Within GGA-PBEsol, L10 NiFe(1 1 0) surface (5.3 Å thin film) is found to have a calculated electronic band gap of 0.00 eV.

ordered Mg0.5Zn0.5O(11-20) surface (R3m, rhombohedral) (4.9 Å thin film) was studied in PBE0@PBE, where its E_vac − E_CBM equals 2.79 eV.

Cr5 Si2 V1 (P-4m2, tetragonal) was studied in GGA-PBEsol, where its formation energy from the elements equals -0.45 eV/atom.

A free-standing 2D crystal of Hf1 S1 Se3 Sn2 Te2 was studied in GGA-PBEsol, where its calculated electronic band gap equals 0.00 eV.

LiZrSiP (P4/nmm) was studied in LDA, where its average DOS within approximately ±0.4 eV of the Fermi level equals 0.180 states/eV per atom.

beta-MoSi2(0001) surface (P6222, hexagonal) (8.8 Å thin film) was studied in r²SCAN, where its surface energy σ equals 2.14 J/m^2.

The (11-20) surface of TiCrC2 (R-3m) (4.4 Å film) was studied in RPBE (remark: doubtful), where its work function Φ equals 3.92 eV.

The (001) surface of Au (Fm-3m) (8.3 Å film) was studied in GGA-PBE, where its surface energy σ equals 0.90 J/m^2. Measurements on Au (Fm-3m) find a mean surface energy of 1.41 J/m² (at melting point, in vacuum, zero creep).

Ga4Te2SeS (Cm) was studied in rev-vdW-DF2, where its hole eff. mass (directional harmonic avg.) equals 0.283 m₀.

Within r2SCAN+rVV10, a free-standing 2D crystal of Hf1 S1 Se1 (P3m1, trigonal) (2 monolayers) is found to have a calculated electronic band gap of 0.94 eV.

The point defect Pt_i[0] in Pt1 Te1 (R-3m, rhombohedral) (in the tellurium-rich limit, using a cell of 28 atoms) was studied in PET-OMat-S (machine-learned potential), where its energy of formation equals 1.41 eV.

F6 Rb2 Sn1(11-20) surface (P-3m1, trigonal) (9.3 Å thin film) was studied in PW91, where its surface energy σ equals 0.34 J/m^2.

Within PET-MAD-S 1.6 (machine-learned potential), YSc4N5 (Immm) is found to have a formation energy from the elements of -2.14 eV/atom.

Within PET-OMAD-S (machine-learned potential), the point defect Ru_Al[0] in Al4 Cu1 Ru1 (P4/mmm, tetragonal) (24-atom host supercell, chemical potentials taken from the elemental phases) is found to have an energy of formation of 0.70 eV.

Within GGA-PBE, Hf1 Ni2 Si2(1 0 0) surface (I4/mmm, tetragonal) (3.8 Å thin film) is found to have an average DOS within approximately ±0.2 eV of the Fermi level of 0.564 states/eV per atom.

Cd1 Mg1 O4 Zn2(0 1 0) surface (Amm2, orthorhombic) (3.9 Å thin film) was studied in GGA-PBEsol, where its average nearest-neighbor distance ⟨d_NN⟩ equals 1.941 angstrom, its vertical distance between the film's topmost and bottommost nuclei equals 2.787 angstrom and its minimum nearest-neighbour distance equals 1.916 angstrom.